{"compound": "Al2CO", "space_group": "I-42d", "system": "(110) surface, 7.8 Å film", "method": "HSEsol", "computed minimum direct band gap [eV]": 2.144}
{"compound": "HfMn2O8W", "space_group": "Cmmm, no. 65", "system": "(010) surface plane, 7.0 Å thick film", "method": "r2SCAN+rVV10", "remark": "not the ground state", "largest local magnetic moment (spin contribution) [Bohr magnetons]": 3.436}
{"compound": "HgZn3Se4", "space_group": "P3m1", "system": "neutral Se vacancy (site 2 of 4), 32-atom cell", "method": "DD-PBE0", "computed widest band gap in the vicinity of the Fermi level [eV]": 1.417, "computed E_gap (HOMO-LUMO) [eV]": 1.417}
{"compound": "As4CaNi6", "space_group": "P-6m2, no. 187", "system": "Cu_Ni (11-fold site), 1-in-18 replacement", "method": "PET-OMat-S (machine-learned potential)", "substitution energy [eV]": 0.55}
{"compound": "Au2Cu4Pt3", "space_group": "C2/m, no. 12", "system": "(100) surface plane, 4.0 Å thick film", "method": "DFT-HSE06", "D(E) averaged from about 0.2 eV below to about 0.2 eV above EF [states/eV per atom]": 0.259}
{"compound": "TaMnCo2", "space_group": "Fm-3m", "system": "neutral Mn vacancy, 32-atom cell", "method": "DFT-PBEsol", "D(E) averaged from about 0.4 eV below to about 0.4 eV above EF [states/eV per atom]": 0.746, "spin polarisation near the Fermi level [%]": 17.04, "total magnetization of the cell [Bohr magnetons]": 39.99, "largest local magnetic moment (spin contribution) [Bohr magnetons]": 3.290}
{"compound": "HfO8Si3", "space_group": "Immm, no. 71", "method": "DFT-r2SCAN", "avg. distance from Si to its 6 NNs [angstrom]": 1.820}
{"compound": "Ba4CuF4FeO4", "space_group": "Cmmm, no. 65", "method": "DFT-PBEsol", "atomic volume [Å^3/atom]": 15.8}
{"compound": "Cu2GeLa2Sn", "space_group": "P-6m2, no. 187", "system": "Ga_Ge, 1-in-4 replacement", "method": "HISS", "D(E) averaged from about 0.4 eV below to about 0.4 eV above EF [states/eV per atom]": 0.264}
{"compound": "AlFe8", "space_group": "I4/mmm, no. 139", "system": "Co_Fe (next to 1 Al and 13 Fe), 1-in-24 replacement", "method": "DFT-r2SCAN", "D(E) averaged from about 0.4 eV below to about 0.4 eV above EF [states/eV per atom]": 0.678, "spin polarisation near the Fermi level [%]": -48.33, "total magnetization of the cell [Bohr magnetons]": 60.17, "largest local magnetic moment (spin contribution) [Bohr magnetons]": 2.774}
{"compound": "Nb2Pd9Sb", "space_group": "P4/mmm", "system": "neutral Nb vacancy, 24-atom cell, from the pure elements", "method": "PET-MAD-S 1.6 (machine-learned potential)", "formation enthalpy [eV]": 0.71}
{"compound": "AlInN6Sc4", "space_group": "Pmm2, no. 25", "system": "C_N (site 1 of 6), 1-in-24 replacement", "method": "DFT-HSE06", "substitution energy [eV]": 3.94}
{"compound": "Rb2UO4", "space_group": "I4/mmm", "system": "(100) surface, 10.8 Å film", "method": "DFT-HSE06", "average nearest-neighbor distance ⟨dNN⟩ [angstrom]": 2.245, "slab thickness between the outermost nuclei [angstrom]": 8.802, "shortest interatomic contact [angstrom]": 1.845}
{"compound": "Au4AgSn", "space_group": "C2/m", "system": "(010) surface, 13.2 Å film", "method": "DFT-r2SCAN", "average nearest-neighbor distance ⟨dNN⟩ [angstrom]": 2.851, "slab thickness between the outermost nuclei [angstrom]": 11.65, "shortest interatomic contact [angstrom]": 2.774}
{"compound": "MgY8S4", "space_group": "I4/m", "system": "(101) surface, 3.7 Å film", "method": "DFT-PBEsol", "work function φ [eV]": 3.18}
{"compound": "strontium thioaluminate (SrAl2S4)", "space_group": "I422, no. 97", "method": "MS1", "formation energy per atom [eV atom⁻¹]": -1.60}